Calculated properties

Mg on Si's site next to interstitial H in α-quartz SiO2 [P3221] (net spin 1 μB at charge 0 and 0 μB at charge -1) was studied in HISS (remark: such values missed their lab check), where its Eem^vert (e⁻ capture, initial q = 0) equals 4.57 eV, its vertical photoionization energy for electron emission from charge state -1 equals 7.85 eV, its Eem for hole capture at q = -1 (vertical, if radiative) equals 1.13 eV and its vertical optical transition energy for hole ionization at q = 0 equals 4.40 eV.

Interstitial Co in monoclinic HfO2 [P21/c] (net spin 2 μB at charge +1 and 1 μB at charge 0, in a metastable form at charge 0) was studied in DD-r2SCAN (remark: a lower electronic state was found; the host also self-traps holes; such values missed their lab check), where its Eem for hole capture at q = 0 (vertical, if radiative) equals 4.31 eV and its vertical optical transition energy for hole ionization at q = +1 equals 6.53 eV.

Within DD-r2SCAN, the vacancy–silicon complex (Vac_N–Si_N) in β-trisilicon tetranitride (at N sites with 3 Si neighbors (average 1.73 Å) and 3 Si neighbors (average 1.74 Å), spin moment 1 μB in the +3 charge state and 0 μB in the +2 charge state) (remark: the pair isn't bound at some charges; such values missed their lab check) is found to have an Eem^vert (e⁻ capture, initial q = +3) of 5.55 eV and a vertical optical transition energy for hole ionization at q = +3 of 1.40 eV.

The nickel–sulfur complex (Ni_i–S_Si) in diamond cubic elemental silicon (μ_tot(q = +2) = 0 μB, μ_tot(q = +1) = 1 μB) was studied in HISS (remark: such values missed their lab check), where its Eem^vert (e⁻ capture, initial q = +2) equals 0.61 eV, its vertical photoionization energy for electron emission from charge state +1 equals 1.03 eV, its Eem for hole capture at q = +1 (vertical, if radiative) equals 0.39 eV and its vertical optical transition energy for hole ionization at q = +2 equals 0.81 eV.